Calculated properties

## MgYCuP2 [P3m1, #156], (11-20) facet, 12.0 Å thin film
r²SCAN+D3(BJ) results
electron affinity χ: 3.08 eV

## Mg2ZnO3, thin (001)-oriented layer, around 13 Å thick, {100} surface in the parent cubic setting, substitutional Cd on the outermost Zn sites
HSE12s results
electron affinity χ: 1.91 eV

## CdNiF4, thin (010)-oriented layer, ~10 Å thick ({110} of the parent tetragonal lattice)
PBEsol results
electron affinity χ: 5.65 eV

## ZnPSeS2 [C2/m, #12], 2D form, N = 2 layers
rVV10 results
electron affinity χ: 4.47 eV

## Ta3TeI7 [P6_3mc, #186], 2D form, N = 2 layers
optB88-vdW results
remark: doubtful
electron affinity χ: 5.23 eV

## YCu3P2 [P-3m1, #164], (11-20) facet, 7.9 Å thin film
HSE06 results
remark: doubtful
electron affinity χ: 3.62 eV

## barium trisulfide [Aea2, #41], (100) facet, 10.3 Å thin film
HISS results
electron affinity χ: 2.59 eV

## Nb2TiVO8 [Imm2], (100) surface, 10.0 Å film
r2SCAN results
remark: doubtful: a label or description may not fit the structure that was computed
electron affinity χ: 4.74 eV

## WMoS3Se [Pmn2_1, #31], 2D form, N = 3 layers
r²SCAN+D3(BJ) results
remark: doubtful
electron affinity χ: 5.01 eV

## alumina [P2_1/c, #14], (001) facet, 10.1 Å thin film
LDA results
electron affinity χ: 5.21 eV
lab value: Al2O3 (amorphous): electron affinity 3 eV

## Hf3S4SeTe [Cm, #8], 2D form, number of layers: 1
HSE06+D3 results
electron affinity χ: 4.73 eV

## CdHgTe2 [I-42d], (110) surface, 6.9 Å film
HSE06 results
electron affinity χ: 3.74 eV

## BaTeSe2 [C2/c, #15], (001) facet, 7.2 Å thin film
PBEsol results
electron affinity χ: 4.21 eV

## K2BF6 [Cm], (010) surface, 10.4 Å film
r2SCAN results
electron affinity χ: 6.93 eV

## Ga4Al2AsSb5 [C2], (100) surface, 12.8 Å film
r2SCAN results
electron affinity χ: 4.16 eV

## CsAuTe2Se [C2/c, #15], (001) facet, 11.4 Å thin film
r2SCAN results
electron affinity χ: 3.72 eV

## ordered AlP0.8Sb0.2 [I-4, #82], (100) facet, 17.7 Å thin film
SCAN+rVV10 results
electron affinity χ: 4.36 eV

## MgSnGe2O6 [R3], sheet, 1 layer
PBEsol results
remark: doubtful
electron affinity χ: 2.35 eV

## Ga2Al2AsSb3 [Cm, #8], (010) facet, 6.4 Å thin film
PBEsol results
electron affinity χ: 4.70 eV

## Ca2AlGeAs [P2_1/m, #11], (010) facet, 4.2 Å thin film
HSEsol results
electron affinity χ: 2.79 eV

## AgCd2AlO4 [I-42m, #121], (100) facet, 7.6 Å thin film
HSE12s results
remark: doubtful: this k-mesh is coarse for a metal
electron affinity χ: 5.88 eV

## Cd2Zn3S3Se2 [R3m, #160], (11-20) facet, 8.0 Å thin film
r2SCAN results
electron affinity χ: 3.89 eV

## Li2CaAg2P2 [R-3m, #166], (11-20) facet, 10.6 Å thin film
AM05 results
electron affinity χ: 3.79 eV

## WSTe, 2D form
HISS results
electron affinity χ: 3.70 eV